Calculated properties

V₄Mo₃Sn (space group P4/mmm, tetragonal); DFT-r2SCAN; C11: 326 GPa; C12: 164 GPa; C13: 152 GPa; C33: 323 GPa; C44: 73.6 GPa; C66: 107 GPa
Na₂Sr₃ThS₆ (space group C2/m, monoclinic); r2SCAN+rVV10; energy separation between the two highest valence bands: 0.00 eV
barium hexafluorostannate (space group Fm3̄m, cubic); r2SCAN with spin–orbit coupling; band gap Eg including spin-orbit coupling (r2SCAN): 6.81 eV
TaNb₂Mn (space group I4/mmm, tetragonal); DFT-r2SCAN; magnitude of the Mn quadrupole coupling constant: 26.3 MHz; highest-frequency Mn NQR line: 7.88 MHz
HfTi₂Ru (space group P4/mmm, tetragonal); DFT-r2SCAN; volume-specific absorption cross-section σ_abs/V of a small sphere in H₂O (400–700 nm): 11 μm²/μm³; volume-specific absorption cross-section σ_abs/V of a small sphere in H₂O (700–1350 nm): 4.5 μm²/μm³
Pd₂CrSe₄ (space group P4₁22, tetragonal); DFT-r2SCAN; G: 20.7 GPa; modulus of elasticity: 57.6 GPa; Poisson's ratio σ: 0.39; density: 6.64 g/cc; bulk modulus: 88.8 GPa; elastic anisotropy index Aᵁ: 0.03
Yb6TeO12 (space group R-3); DFT-r2SCAN; E_above_hull: 0.0 meV atom⁻¹; cohesion energy: 5.63 eV atom⁻¹; density: 9.17 g/cc; formation energy with SOC: -3.107 eV atom⁻¹
Zn₄Ta₂O₉ (space group P1̄, triclinic); DFT-HSE06; computed energy gap: 4.73 eV